{"compound": "GeSc3Se2", "space_group": "Immm", "method": "r²SCAN-L", "E_f [eV/atom]": -1.51}
{"compound": "MgZn3STe3", "space_group": "Pmm2", "method": "SevenNet-0 (machine-learned potential)", "Voigt–Reuss–Hill shear modulus [GPa]": 14.45, "VRH Young's modulus [GPa]": 38.99, "maximum phonon frequency at Γ (simulation cell) [1/cm]": 277.7, "energy of mixing ΔE_mix (reference states: Mg4STe3 and Zn4STe3, both in space group Pmm2) [meV per atom]": -21.62, "νH": 0.350, "longitudinal sound speed in the polycrystalline material [km s⁻¹]": 3.638}
{"compound": "ordered In2S2Te0.5Se0.5", "space_group": "Imm2", "system": "+3% shear strain between [010] and [001]", "method": "DFT (r2SCAN)", "low-frequency dielectric constant": 7.8}
{"compound": "ordered Mg0.2Zn0.8O", "space_group": "I-4m2", "method": "PET-MAD-S 1.6 (machine-learned potential)", "bulk modulus B [GPa]": 141}
{"compound": "GeTa2W3", "space_group": "R-3m", "method": "MACE-MPA-0 (machine-learned potential)", "lowest optical-branch frequency at the BZ center (negative for an imaginary mode) [1/cm]": 62.48}
{"compound": "ordered Al0.75In0.25Se", "space_group": "Pm-3m", "method": "MACE-MPA-0 (machine-learned potential)", "cell volume per atom [Å^3/atom]": 22.0}
{"compound": "ordered ScZr0.5Ti0.5Ag4", "space_group": "I4/mmm", "method": "DFT (r2SCAN)", "cell volume per atom [Å^3/atom]": 18.3}
{"compound": "C2Ge3Ta2Zr3", "space_group": "Fmmm", "method": "AM05", "DOS within ~0.4 eV of EF [states/eV per atom]": 0.731}
{"compound": "CaH6LuNa", "space_group": "P-6", "method": "DFT (PBEsol)", "lowest optical-branch frequency at the BZ center (negative for an imaginary mode) [1/cm]": 46.60}
{"compound": "chalcopyrite ZnSnP2", "space_group": "I-42d", "system": "+1.6% uniaxial strain along [001]", "method": "CAM-B3LYP+SOC", "calculated band-gap energy [eV]": 3.96, "experiment": "unstrained ZnSnP2 (I-42d): band gap = 1.66 eV"}
{"compound": "ordered Hf0.5Zr0.5S1.5Te0.5", "space_group": "Cm", "system": "-0.75% biaxial strain in the (100) plane", "method": "r²SCAN+D3(BJ)", "remark": "doubtful: the gap is so narrow that the bands may be crossed or inverted", "calculated band-gap energy [eV]": 0.05}
{"compound": "AlIn2Sr2Zn", "space_group": "P1", "method": "DFT (PBEsol)", "calculated band-gap energy [eV]": 0.00}
{"compound": "N4NbTa2Ti", "space_group": "Pmm2", "method": "PET-OMat-S (machine-learned potential)", "remark": "without LO-TO splitting", "highest optical phonon frequency at Γ [1/cm]": 631}
{"compound": "wolframite-type indium orthoniobate", "method": "r²SCAN0", "calculated band-gap energy [eV]": 5.92}
{"compound": "ordered In0.4Sc0.2Al0.4N", "space_group": "R3m", "method": "DFT (PBEsol)", "lowest optical-branch frequency at the BZ center (negative for an imaginary mode) [1/cm]": 55.96}
{"compound": "Hf2N3Ta", "space_group": "Immm", "method": "DFT (PBEsol)", "cell volume per atom [Å^3/atom]": 11.1}